h-BN, vacancy–O complex (V_{B}–O_{N}), at the measured lattice, charge -1, spin 1/2, about C2v symmetry, nucleus: B with 3 N at 1.40 to 1.49 Å, 1.4 Å from the atom with the most spin, mean of 2 alike by HSE (remark: in a test radical the isotropic part was over 25% off the all-electron value) → smallest-magnitude ¹¹B A-tensor principal component 2.71 MHz, boron-11 HFC principal value (second largest in magnitude) 5.25 MHz, principal ¹¹B hyperfine coupling constant with the largest absolute value 19.7 MHz, core contribution to A_iso(¹¹B) 0.05 MHz
amorphous 4:2:3 indium-gallium-zinc oxide, O atom (neighbours Ga at 1.83 Å (which has 4 O), Zn at 2.00 Å (4 O), In at 2.11 Å (5 O); 2.72 Å from the defect) at an O vacancy (charge 0; the missing O was bonded to 2 In and 2 Zn; nearest metals Zn at 1.8 Å, In at 1.9 Å, Zn at 2.1 Å, In at 2.4 Å and Ga at 3.4 Å), 1 eV line broadening, absolute energy scale set by the measured peak of ZnO by r2SCAN with half a core hole (remark: not checked against measurements; a learned potential made the glass) → O K-edge absorption cross section at the 1st of 5 peaks 0.75 Mb, X-ray absorption cross-section σ at the 2nd of 5 O K-edge peaks 0.87 Mb, σ_peak (O K-edge XAS, peak 3 of 5) 0.77 Mb, photoabsorption cross-section σ at O K-edge peak 4 of 5 0.71 Mb, photoabsorption cross-section σ at O K-edge peak 5 of 5 0.51 Mb
amorphous 1:4:1 indium-gallium-zinc oxide, Zn atom (bonded to 4 O at 1.90 to 2.00 Å), quenched structure 5, no defects by LAK on r2SCAN geometries (remark: such values missed their lab check; a learned potential made the glass) → ⁶⁷Zn NMR quadrupolar coupling parameter C_Q -13.5 MHz
aqueous-phase acidic hydrolysis of the silicon–nitrogen bond by H₃O⁺ in silicon nitride modeled as the Si(OH)₃-NHSiH₃ cluster, microsolvated by 4 extra waters, 1 mol/L etchant, associative route by PBE0-D3(BJ)/SMD//B3LYP-D4 (remark: this method missed its lab check; the change with temperature is unreliable; ωB97M-V's Si-N barriers are far below those from measured etch rates) → log10 of the pseudo-first-order Eyring rate constant per bond in s⁻¹ at 80 °C and 1 mol/L etchant 5.9, log10 of the pseudo-first-order Eyring rate constant per bond in s⁻¹ at 160 °C and 1 mol/L etchant 5.3
HfZrO4 (Pc), C on O's site next to Ti on Hf's site, polar orthorhombic phase, Hf and Zr in alternate (001) planes, charge -1, spin 1/2, on the O site with 2 Hf and 1 Zr at a mean 2.11 Å, about C1 symmetry, nucleus: Zr with 6 O at 2.03 to 2.32 Å and 1 C at 2.27 Å, 2.27 Å from the atom with the most spin by r2SCAN on HSE06 geometries (remark: this charge is never the stable one) → net unpaired spin inside the atomic Voronoi polyhedron 0.011 electrons
SiBr₂CH₃ adsorbate on Mo₅Si₃(110), Si-terminated by RPBE//rev-vdW-DF2 (remark: the same calculation in rev-vdW-DF2 missed its lab check) → E_form using CH₄, SiH₄, HBr and H₂ gases as references -1.21 eV
sodium-doped HfO₂ in the polar Pca2_1 phase, Na on 6.25% of cation sites with compensating V_O on 4.69% of O sites, mechanically free, single Hf₃₀Na₂O₆₁ SQS, monodomain, long axis as 1, polarization as 3, sign of P taken from the fluorite reference by HSE (remark: not checked against measurements; the polar phase is strongly distorted; functionals disagree widely) → piezoelectric coefficient d33 0.6 pm/V, substrate-clamped piezoelectric response d33,f along c 0.13 pm/V
TaC (Fm-3m), Na migration by the vacancy mechanism, on Ta's site, paired with a vacancy of Ta, rich limits set by the pure elements or spontaneous vacancies, ignoring other compounds by PBEsol on r2SCAN geometries (remark: the same calculation in r2SCAN missed its lab check; diffusion in real samples may be far faster) → Ta-rich activation energy for diffusion via equilibrium vacancies 8.92 eV, C-rich activation energy for diffusion via equilibrium vacancies 8.49 eV
gas-phase ligand metathesis Ir(acac)(CO)₂ + GeH₄ → IrH(CO)₂ + GeH₃OC(CH₃)(CHC(CH₃)(O)), acac: acetylacetonate by ωB97X-D3(BJ) → S(products) − S(reactants) at 298 K and 1 bar 64.8 J/(mol K), vibrational zero-point term in Δ_rH -0.8 kJ/mol
α-GaN, Sc–B complex (Sc_{Ga}–B_{Ga}), charge +1, Cs symmetry, local vibrational mode: the 7th highest of 8, in a phonon gap by r²SCAN → modal KE fraction (N neighbour, 1.49 Å from defect B) 0.33, fraction of the mode's kinetic energy localized on the defect's B atom 0.20, fraction of the mode's kinetic energy on an N atom 1.53 Å from the defect's B (larger fraction of 2 such atoms) 0.13, KE(N)/KE(mode) for N at 1.53 Å from defect B (lower ratio of 2 such atoms) 0.13
monolayer MoS2, with one top S in 16 missing, reaction TiCl4 → TiCl3* + Cl* (dissociative adsorption), 1.40 nm² surface cell by rev-vdW-DF2//r2SCAN+rVV10 (remark: r2SCAN+rVV10 missed its lab check on barriers; a spin crossing wasn't calculated; its electronic state is in doubt; the saddle may be that of another motion) → activation energy from the adsorbed state 0.89 eV, E_TS relative to separated reactants 0.45 eV, E_a,rev 0.01 eV, overall energy barrier (largest rise from any state to a later one) 0.89 eV
V₂N (P-31m), vacancy-mediated migration of Si, substituting for V, as a complex with a vacant V site by RPBE on r2SCAN geometries (remark: the same calculation in r2SCAN missed its lab check) → extrinsic diffusion activation energy (fixed vacancy concentration) 1.99 eV